First-principles data

* Ag6MgF8 (space group R-3, no. 148): r2SCAN meta-GGA rms atomic displacement of silver per Cartesian direction at 298 K 0.141 Å, rms atomic displacement of magnesium per Cartesian direction at 298 K 0.101 Å, rms atomic displacement of fluorine per Cartesian direction at 298 K 0.142 Å
* Sr2CaBiN (space group P4/mmm, no. 123): r²SCAN+rVV10 and r²SCAN electron Fröhlich coupling constant 0.521, polaron binding energy E_pol (electron) 17 meV, conduction-band polaron mass 0.14 m_0, hole–LO-phonon Fröhlich coupling αh 0.696, binding energy E_pol of a hole polaron 22 meV, polaron-renormalised hole mass 0.31 m_0
* CsV3O6(SeO3)2 (space group P63, no. 173), at a temperature of 600 K: r2SCAN meta-GGA single-grain lattice thermal conductivity κl (a axis, 100 nm grain) 1.4 W/(m·K), lattice thermal conductivity along the b axis within a single 100 nm grain 1.4 W/(m·K), intragranular κ_lat along the c axis (grain size 100 nm) 0.66 W/(m·K)
* LaYS3 (space group Pnma), at 600 K: r2SCAN meta-GGA median free path of the heat carriers 9.3 nm, median vg (heat carriers) 2.7 km/s, median lifetime of heat-carrying phonons 3.3 ps